ωB97X-D3(BJ) gives the gas-phase ligand exchange Rh(acac)(cod) + AlH(CH3)2 → RhH(cod) + Al(acac)(CH3)2 (acac: acetylacetonate, cod: 1,5-cyclooctadiene) a reacting Rh-O bond length in reactant 1 of 2.05 Å, a Mayer bond order (MBO) of the reactive Rh–O bond in the first reactant of 0.70, a Hirshfeld atomic charge on rhodium in reactant 1 of 0.34 e, a length of the reacting Al–H bond in the second reactant of 1.59 Å, a Mayer bond order of the reacting Al-H bond in the second reactant of 0.94 and an Al Hirshfeld charge (reactant 2) of 0.55 e.